Calculated properties

Within r2SCAN+rVV10, the NdSb(100)/Cr(100) interface is found to have an ideal work of separation of 1.71 J/m², a shortest interatomic distance across the interface of 2.66 Å and a contact potential difference V<sub>CPD</sub> of 0.18 eV.

KNbO3/LaScO3 on KNbO3(001) was studied in a dielectric-dependent hybrid + spin-orbit coupling, where its band offset VBM(KNbO<sub>3</sub>) − VBM(LaScO<sub>3</sub>) equals 0.103 eV, its calculated band gap of KNbO<sub>3</sub> equals 2.889 eV and its calculated band gap of LaScO<sub>3</sub> equals 6.197 eV.

Within r²SCAN, the GaN–amorphous P<sub>0.9</sub>Pr<sub>0.1</sub>O<sub>2.4</sub> interface (remark: a learned potential made the glass) is found to have an insulator mass density ρ of 2.211 g/cc and a high-frequency dielectric constant of the insulator of 2.056.

the In(101)/Sr-terminated SrMoO<sub>3</sub>(001) (cubic perovskite structure) interface was studied in r2SCAN+rVV10, where its ideal work of separation equals 0.83 J/m², its work of adhesion W<sub>ad</sub> (at most 2γ_metal) equals 0.83 J/m² and its wetting angle equals 53 °.